Calculated properties

| compound | space group | system | functional | result |
|---|---|---|---|---|
| Sc3FeGe3 | C2/m | - | r2SCAN | minimum site-exchange energy of two unlike atoms 1.58 eV |
| Mn8Ni9Al18Bi | C2/m | (111) surface | r2SCAN | surface energy σ 1.32 J m⁻² |
| CdInAsTe | R3m | - | r2SCAN+rVV10 | calculated E_gap 0.00 eV |
| Tl2ThTe3 | C2/m | - | r2SCAN | cell volume per atom 38.0 Å³ per atom |